Simulation summary

Compound  Symmetry  System  Functional  Result
AgScGe₂O₆  R3̄  -  SevenNet-0 (machine-learned potential)  elastic stiffness constant C11 218.8 GPa; elastic stiffness constant C12 84.43 GPa; elastic stiffness constant C13 23.02 GPa; elastic stiffness constant C33 68.58 GPa; elastic stiffness constant C44 -2.34 GPa
BiInO2Te  I4mm  -  WC  calculated bandgap 0.00 eV
ordered InTe₀.₅S₀.₅  Fmmm  (001)-plane biaxial strain: -0.5%  MACE-MPA-0 (machine-learned potential)  E(ε) − E(0) 0.257 meV atom⁻¹; average in-plane normal stress (+ tensile, − compressive) -0.267 GPa
γ-TiAl  -  ε_biax = +2.4% in the (100) plane, all other strains zero  MEAM (force field)  frequency of the lowest Γ-point optical mode (negative values denote imaginary frequencies) 207.8 cm⁻¹